Calculations on the reaction O-H* + EtI → O-C2H5* + HI (EtI = iodoethane) on amorphous SiO₂ surface with an OH density of 4.1 nm⁻² (in-plane cell area 1.45 nm², pressure of the gas 10 Pa) with transition-state theory on HSE06-D3(BJ)//r2SCAN+rVV10 (remark: r2SCAN+rVV10 missed its lab check on sticking probabilities; one patch of a glass that a learned potential made; the slab has a lower form) yield an Arrhenius activation energy E_a with the adsorbed state as initial state, T = 250 °C of 2.16 eV, a base-10 logarithm of the unimolecular rate constant from the adsorbed state in s⁻¹ at 250 °C of -7.9, a log k_b (base 10, backward reaction, s⁻¹) at 250 °C of -2.5 and a log10 of the reaction probability at 250 °C of -16.7.
With transition-state theory on ωB97M-V//r2SCAN+rVV10, we obtain for the reaction B2H6 → B2H6* (in which its B-H bond parts) on amorphous Si₃N₄ with surface densities of 4.3 NH₂ and 4.3 NH per nm² (in-plane cell area 1.16 nm², pressure of the gas 10 Pa) (remark: r2SCAN+rVV10 missed its lab check on sticking probabilities; its edge-sharing tetrahedra may be unusually reactive; one patch of a glass that a learned potential made; the slab has a lower form) an Arrhenius activation energy E_a with the adsorbed state as initial state, T = 250 °C of 0.16 eV, a base-10 logarithm of the unimolecular rate constant from the adsorbed state in s⁻¹ at 250 °C of 10.1 and a log10 of the site-normalized forward reaction rate in s⁻¹ at 250 °C, treating the reaction as irreversible of 3.1.